DFT results

With r2SCAN on r2SCAN+rVV10 geometries, we obtain for intact adsorbed EtOH on clean wz-ZnO(10-10) surface (adsorbate coverage of 0.75 per nm²) a shift of the vacuum level by the adsorbate (relative to the adsorbate-free surface) of -0.53 eV.
Calculations on substitutional Ti on the Al site in ordered AlSb0.75As0.25 [P-43m] (alloy with an ordered atomic arrangement) with r2SCAN+rVV10 yield a distance from the Ti atom to its nearest neighbour, As (charge +1) of 2.52 Å, a displacement of the Ti atom from the lattice site (charge +1) of 0.11 Å, a distance from the Ti atom to its nearest neighbour, As (charge 0) of 2.54 Å, a displacement of the Ti atom from the lattice site (charge 0) of 0.17 Å, a distance from the Ti atom to its nearest neighbour, As (charge -1) of 2.58 Å and a displacement of the Ti atom from the lattice site (charge -1) of 0.12 Å.